Within SevenNet-l3i5 (machine-learned potential), RuIr5 (Cmmm) (+2% equibiaxial strain in (001)) (remark: without LO-TO splitting) is found to have a top optical phonon of 218 cm-1.
Ba2LaSbO6 (C2/m) was studied in r2SCAN (remark: without LO-TO splitting), where its top optical phonon equals 721 cm-1.
Within MACE-MPA-0 (machine-learned potential), InBiTa2O8 (P-1) (ε_biax = +1.6% in the (001) plane, all other strains zero) (remark: without LO-TO splitting) is found to have a top optical phonon of 824 cm-1.
Within MACE-MPA-0 (machine-learned potential), BaCa2LaAu (P4/mmm) (remark: without LO-TO splitting) is found to have a top optical phonon of 183 cm-1.